Calculated properties

Ru(0001) slab with an ordered (2×2) overlayer of O adatoms in threefold hcp positions (¼ monolayer), surface Ru atom (bonded to 9 Ru, and to I of the adsorbate; 1.2 Å below the adsorbate-free surface's top heavy atom) beside intact adsorbed HI, coverage 0.99 per nm² by r2SCAN on r2SCAN+rVV10 geometries (remark: at best metastable, as a reacted form is lower) => Bader charge on Ru in the ground state -0.02 e, Ru Bader charge (core-hole state, incl. hole charge) -0.30 e